Computed values

C8H13I2NO (P21) was studied in r²SCAN+rVV10, where its energy above the convex hull equals 169 meV/atom, its E_coh per atom equals 4.28 eV atom⁻¹, its theoretical density equals 2.25 g/cc and its formation energy per atom including spin-orbit coupling equals -0.171 eV atom⁻¹.
CaY2HfO6 (R3) was studied in r²SCAN, where its number of electrons in occupied 4d states per Y atom equals 1.2, its centroid of the occupied Y 4d PDOS (E_VBM = 0) equals -2.01 eV, its number of electrons in occupied 5d states per Hf atom equals 1.7, its centroid of the occupied Hf 5d PDOS (E_VBM = 0) equals -2.41 eV, its number of electrons in occupied 2p states per O atom equals 5.0 and its centroid of the occupied O 2p PDOS (E_VBM = 0) equals -1.39 eV.
Within r²SCAN, SrAg2GaS4 (I-42m) is found to have a bulk resistivity times mean free path along the axis where the product is largest of 51.9 ×10⁻¹⁶ Ω m².
Nd1 Pt3 (Pm-3m, #221) was studied in r²SCAN, where its unscreened intraband plasma energy equals 5.11 eV, its lowest plasmon frequency equals 13.02 eV, its opaque-surface solar absorptance α_sol equals 46 %, its fraction of daylight transmitted by a 10-nm-thick film equals 11 % and its mean imaginary dielectric constant ε₂ due to interband transitions at wavelengths of 800 to 2500 nm equals 9.9.